{"compound": "orthorhombic Ag2 Se3 Si1", "space_group": "Cmc2_1", "system": "bismuth on the selenium site (BiSe)", "method": "the study of a defect (r²SCAN+rVV10, against HSE06's band edges)", "ΔE_f of the defect at midgap under optimal growth conditions for its formation [eV]": 1.64}
{"compound": "tetragonal Ge1 Si3", "space_group": "P-4m2", "system": "fluorine interstitial (F_i)", "method": "the study of a defect (r²SCAN, against HSE06's band edges)", "ΔE_f of the defect at midgap under optimal growth conditions for its formation [eV]": 2.54, "interstitial formation energy at mid-gap (elemental reference) [eV]": -1.69}
{"compound": "trigonal Ga1 Ge1 O3", "space_group": "P-31m", "system": "bismuth on the germanium site (BiGe)", "method": "the study of a defect (r²SCAN, against HSE06's band edges)", "ΔE_f of the defect at midgap under optimal growth conditions for its formation [eV]": 2.54}
{"compound": "monoclinic Ag2 Cd1 S3 Si1 Te1", "space_group": "Cm", "system": "nitrogen on the sulfur site (NS)", "method": "the study of a defect (r²SCAN, against HSE06's band edges)", "ΔE_f of the defect at midgap under optimal growth conditions for its formation [eV]": 2.49}
{"compound": "InAlN2", "space_group": "Pmc21", "system": "interstitial F", "method": "the study of a defect (r²SCAN, against HSE06's band edges)", "ΔE_f of the defect at midgap under optimal growth conditions for its formation [eV]": 3.05, "interstitial formation energy at mid-gap (elemental reference) [eV]": -1.09}
{"compound": "tetragonal Ag1 Cd1 Cu1 Ge1 Se4", "space_group": "I-4", "system": "sulfur interstitial (S_i)", "method": "the study of a defect (r²SCAN, against HSE06's band edges)", "ΔE_f of the defect at midgap under optimal growth conditions for its formation [eV]": 2.13, "interstitial formation energy at mid-gap (elemental reference) [eV]": 1.43}
{"compound": "alpha-bismuth tantalate", "system": "molybdenum on the tantalum site (MoTa)", "method": "the study of a defect (r²SCAN, against HSE06's band edges)", "ΔE_f of the defect at midgap under optimal growth conditions for its formation [eV]": -0.34}
{"compound": "cubic Al1 In7 Sb8", "space_group": "F-43m", "system": "magnesium on the indium site (MgIn)", "method": "the study of a defect (r²SCAN+rVV10, against HSE06's band edges)", "ΔE_f of the defect at midgap under optimal growth conditions for its formation [eV]": 0.34, "defect formation energy at mid-gap on the lowest-energy site under the most favorable growth conditions [eV]": 0.34}
{"compound": "stannite-type Cu2ZnSiTe4", "system": "hydrogen interstitial (H_i)", "method": "the study of a defect (r²SCAN+rVV10, against HSE06's band edges)", "ΔE_f of the defect at midgap under optimal growth conditions for its formation [eV]": 1.58}
{"compound": "trigonal Ba1 Bi2 O6", "space_group": "P-31m", "system": "bismuth vacancy (VBi)", "method": "the study of a defect (r²SCAN, against HSE06's band edges)", "ΔE_f of the defect at midgap under optimal growth conditions for its formation [eV]": 3.24}
{"compound": "rock-salt magnesium selenide", "system": "phosphorus on the selenium site (PSe)", "method": "the study of a defect (r²SCAN, against HSE06's band edges, with one trapped carrier's self-interaction removed)", "ΔE_f of the defect at midgap under optimal growth conditions for its formation [eV]": 0.73}
{"compound": "triclinic Ca5 Ge3 O11", "space_group": "P-1", "system": "gallium on the germanium site (GaGe)", "method": "the study of a defect (r²SCAN, against HSE06's band edges, with one trapped carrier's self-interaction removed)", "ΔE_f of the defect at midgap under optimal growth conditions for its formation [eV]": 0.98}
{"compound": "trigonal Al3 Ca3 O14 Sb1 Si2", "space_group": "P321", "system": "sodium interstitial (Na_i)", "method": "the study of a defect (r²SCAN, against HSE06's band edges, with one trapped carrier's self-interaction removed)", "ΔE_f of the defect at midgap under optimal growth conditions for its formation [eV]": 1.53, "interstitial formation energy at mid-gap (elemental reference) [eV]": -0.21}
{"compound": "SnCd2SiP4", "space_group": "I-4, no. 82", "system": "Tm-for-Sn substitution", "method": "the study of a defect (r²SCAN, against HSE06's band edges)", "ΔE_f of the defect at midgap under optimal growth conditions for its formation [eV]": 1.71, "defect formation energy at mid-gap on the lowest-energy site under the most favorable growth conditions [eV]": 1.71}
{"compound": "monoclinic Bi3 Sb1 Te6", "space_group": "P2_1/m", "system": "hydrogen interstitial (H_i)", "method": "the study of a defect (r²SCAN+rVV10, against HSE06's band edges)", "ΔE_f of the defect at midgap under optimal growth conditions for its formation [eV]": 1.19}
{"compound": "Mg3CdTe4", "space_group": "P-43m", "system": "interstitial Li", "method": "the study of a defect (r²SCAN+rVV10, against HSE06's band edges)", "ΔE_f of the defect at midgap under optimal growth conditions for its formation [eV]": 0.26, "interstitial formation energy at mid-gap (elemental reference) [eV]": -0.99}
{"compound": "trigonal Ba1 Cu2 Ge1 Se4", "space_group": "P3_121", "system": "hydrogen interstitial (H_i)", "method": "the study of a defect (r²SCAN+rVV10, against HSE06's band edges)", "ΔE_f of the defect at midgap under optimal growth conditions for its formation [eV]": 1.55}
{"compound": "1T-titanium disulfide", "system": "cobalt interstitial (Co_i)", "method": "the study of a defect (r²SCAN+rVV10, against HSE06's band edges)", "ΔE_f of the defect at midgap under optimal growth conditions for its formation [eV]": -0.12, "interstitial formation energy at mid-gap (elemental reference) [eV]": -0.88}
{"compound": "tetragonal bismuth oxytelluride", "space_group": "I4/mmm", "system": "copper interstitial (Cu_i)", "method": "the study of a defect (r²SCAN, against HSE06's band edges)", "ΔE_f of the defect at midgap under optimal growth conditions for its formation [eV]": 0.93, "interstitial formation energy at mid-gap (elemental reference) [eV]": 0.93}
{"compound": "monoclinic O4 S1 Te1", "space_group": "Cc", "system": "nitrogen on the oxygen site (NO)", "method": "the study of a defect (r²SCAN, against HSE06's band edges, with one trapped carrier's self-interaction removed)", "ΔE_f of the defect at midgap under optimal growth conditions for its formation [eV]": 2.31}
{"compound": "triclinic Hf3 O12 Sc4", "space_group": "P-1", "system": "antimony on the hafnium site (SbHf)", "method": "the study of a defect (r²SCAN, against HSE06's band edges)", "ΔE_f of the defect at midgap under optimal growth conditions for its formation [eV]": 0.64}
{"compound": "tetragonal Al1 Ga3 P4", "space_group": "I-42m", "system": "nickel interstitial (Ni_i)", "method": "the study of a defect (r²SCAN, against HSE06's band edges)", "ΔE_f of the defect at midgap under optimal growth conditions for its formation [eV]": 1.72, "interstitial formation energy at mid-gap (elemental reference) [eV]": 1.24}
{"compound": "orthorhombic Ca1 Mg1 P2 Sr1", "space_group": "Cmc2_1", "system": "hydrogen interstitial (H_i)", "method": "the study of a defect (r²SCAN+rVV10, against HSE06's band edges)", "ΔE_f of the defect at midgap under optimal growth conditions for its formation [eV]": 1.15}
{"compound": "orthorhombic arsenic monosulfide", "space_group": "Pbcn", "system": "sodium interstitial (Na_i)", "method": "the study of a defect (r²SCAN+rVV10, against HSE06's band edges)", "ΔE_f of the defect at midgap under optimal growth conditions for its formation [eV]": 1.64, "interstitial formation energy at mid-gap (elemental reference) [eV]": -0.62}
{"compound": "monoclinic Cu2 S2 Se2 Si1 Zn1", "space_group": "C2", "system": "palladium on the copper site (PdCu)", "method": "the study of a defect (r²SCAN, against HSE06's band edges)", "ΔE_f of the defect at midgap under optimal growth conditions for its formation [eV]": 1.75}
{"compound": "cubic Al1 As4 In3", "space_group": "P-43m", "system": "hydrogen interstitial (H_i)", "method": "the study of a defect (r²SCAN+rVV10, against HSE06's band edges)", "ΔE_f of the defect at midgap under optimal growth conditions for its formation [eV]": 1.69}
{"compound": "LiMgAlSe3", "space_group": "Cc", "system": "interstitial H", "method": "the study of a defect (r²SCAN, against HSE06's band edges)", "ΔE_f of the defect at midgap under optimal growth conditions for its formation [eV]": 1.69}
{"compound": "cubic As7 In8 Sb1", "space_group": "F-43m", "system": "hydrogen interstitial (H_i)", "method": "the study of a defect (r²SCAN+rVV10, against HSE06's band edges)", "ΔE_f of the defect at midgap under optimal growth conditions for its formation [eV]": 1.47}
{"compound": "pyrochlore scandium disilicate", "system": "phosphorus interstitial (P_i)", "method": "the study of a defect (r²SCAN, against HSE06's band edges)", "ΔE_f of the defect at midgap under optimal growth conditions for its formation [eV]": 6.29, "interstitial formation energy at mid-gap (elemental reference) [eV]": 6.29}
{"compound": "M-yttrium tantalate", "space_group": "C2/c", "system": "sodium interstitial (Na_i)", "method": "the study of a defect (r²SCAN, against HSE06's band edges, with one trapped carrier's self-interaction removed)", "ΔE_f of the defect at midgap under optimal growth conditions for its formation [eV]": 0.76, "interstitial formation energy at mid-gap (elemental reference) [eV]": 0.19}
{"compound": "CaSnTeO6", "space_group": "P312", "system": "interstitial Cu", "method": "the study of a defect (r²SCAN, against HSE06's band edges, with one trapped carrier's self-interaction removed)", "ΔE_f of the defect at midgap under optimal growth conditions for its formation [eV]": 1.07, "E_f(Cu_i) at E_F = E_VBM + E_g/2 with μ_Cu at its elemental value [eV]": 0.78}
{"compound": "rhombohedral Se1 Te1 Zn2", "space_group": "R3m", "system": "arsenic on the selenium site (AsSe)", "method": "the study of a defect (r²SCAN+rVV10, against HSE06's band edges)", "ΔE_f of the defect at midgap under optimal growth conditions for its formation [eV]": -0.05, "defect formation energy at mid-gap on the lowest-energy site under the most favorable growth conditions [eV]": -0.05}